DFT results

When ruthenium at the molybdenum position in rhombohedral molybdenum disulfide is calculated with DD-RSH-CAM, the distance from the Ru atom to its nearest neighbour, S (charge 0) is 2.30 Å, the displacement of the Ru atom from the lattice site (charge 0) is 0.26 Å, the distance from the Ru atom to its nearest neighbour, S (charge -1) is 2.31 Å and the displacement of the Ru atom from the lattice site (charge -1) is 0.27 Å. When ruthenium at the cadmium position in hexagonal cadmium sulfide is calculated with r2SCAN+rVV10 (remark: this charge state isn't settled), the distance from the Ru atom to its nearest neighbour, S (charge 0) is 2.43 Å and the displacement of the Ru atom from the lattice site (charge 0) is 0.02 Å.